DFT results

Bi3Te4 [Cmmm] by r²SCAN+rVV10 => spectral position of the reflectivity minimum 410 nm, minimum reflectance of the dip 62 %
In₂Cu₄MnMg [P4/mmm] by DFT-r2SCAN => spectral position of the reflectivity minimum 460 nm, minimum reflectance of the dip 54 %
Y3Pt2 [R-3] by DFT-r2SCAN => spectral position of the reflectivity minimum 400 nm, minimum reflectance of the dip 33 %
SrScMg4 [F-43m] by DFT-r2SCAN => spectral position of the reflectivity minimum 630 nm, minimum reflectance of the dip 36 %
Ti₅MgN₆ [C2/m] by DFT-r2SCAN => spectral position of the reflectivity minimum 470 nm, minimum reflectance of the dip 15 %
Au₆CaSr₂ [P6/mmm] by DFT-r2SCAN => spectral position of the reflectivity minimum 420 nm, minimum reflectance of the dip 32 %
PtRh₅Ta₂ [Pbam] by DFT-r2SCAN => spectral position of the reflectivity minimum 720 nm, minimum reflectance of the dip 52 %
Ga₄Zn₄Ca₃ [Immm] by DFT-r2SCAN => spectral position of the reflectivity minimum 460 nm, minimum reflectance of the dip 39 %
Mo₃KSe₃ [P6₃/m] by DFT-r2SCAN => spectral position of the reflectivity minimum 400 nm, minimum reflectance of the dip 39 %
In₂Mg₆N [P4/mmm] by DFT-r2SCAN => spectral position of the reflectivity minimum 440 nm, minimum reflectance of the dip 61 %
Zr₂ScYN₄ [Imma] by DFT-r2SCAN => spectral position of the reflectivity minimum 500 nm, minimum reflectance of the dip 1 %
Ni₄La₂Ge₃Sb [P4̄m2] by DFT-r2SCAN => spectral position of the reflectivity minimum 400 nm, minimum reflectance of the dip 37 %